Calculated properties

With DFT (PBEsol), we obtain for Ga2Ge2O7 (Fd-3m) a conduction-band effective mass of 0.16 mₑ.
Calculations on delafossite copper tantalum nitride (R-3m) with LDA+U (remark: doubtful) yield a conduction-band effective mass of 0.40 mₑ.
Calculations on Cd<sub>3</sub>ZnS<sub>4</sub> (Pm) (-1% equibiaxial strain in (001)) with DFT (PBEsol) yield a conduction-band effective mass of 0.13 mₑ.
Calculations on SnSi<sub>6</sub>C<sub>7</sub> (R3m) (-1% equibiaxial strain in (11-20)) with GFN1-xTB (tight binding) (remark: doubtful) yield a conduction-band effective mass of 0.70 mₑ.
With DFT (PBE), we obtain for MgO (P42/mnm) (+1% uniaxial strain along [001]) a conduction-band effective mass of 0.36 mₑ.
Calculations on AlBN2 (P3m1) (at 8 GPa) with AM05 yield a conduction-band effective mass of 0.49 mₑ.
With DFT (PBE), we obtain for baddeleyite-type TaNO (uniaxial strain ∥ [001]: -2.4%) a conduction-band effective mass of 0.86 mₑ.
Calculations on GeZnO<sub>2</sub> (Cmmm) with DFT (PBE) yield a conduction-band effective mass of 0.36 mₑ.
Calculations on Ba<sub>2</sub>LaTaO<sub>6</sub> (Amm2) with DFT (PBE) yield a conduction-band effective mass of 0.94 mₑ.
Calculations on spinel-type lithium orthomolybdate with DFT (PBE) yield a conduction-band effective mass of 2.44 mₑ.
Calculations on Ge<sub>5</sub>SiN<sub>8</sub> (F-43m) (uniaxial strain ∥ [001]: +1.5%) with DFT-LDA yield a conduction-band effective mass of 0.37 mₑ.
With DFT (PBEsol), we obtain for Ga3AlAs4 (I-42m) a conduction-band effective mass of 0.05 mₑ.
With DFT-LDA, we obtain for ScAlO<sub>3</sub> (scandium orthoaluminate) (Pm-3m) a conduction-band effective mass of 0.57 mₑ.
Calculations on MgCdZnS<sub>3</sub> (P3m1) with DFT (PBE) yield a conduction-band effective mass of 0.19 mₑ.
With DFT (PBE), we obtain for Ba<sub>3</sub>SnTi<sub>2</sub>O<sub>9</sub> (Cmmm) a conduction-band effective mass of 2.06 mₑ.
Calculations on Sc<sub>2</sub>GaAlO<sub>6</sub> (P-6m2) (-3% equibiaxial strain in (0001)) with DFT (PBEsol) yield a conduction-band effective mass of 0.61 mₑ.